Computed values

formula & symmetry & system & theory & largest spin moment on one atom [μB] \\
\hline
orthorhombic Sc3FeO6 & Cmc2_1 & AFM, alternating (001) planes & Hartree-Fock & 4.556 \\
trigonal MgMnBr6 & P312 & - & mTASK & 3.715 \\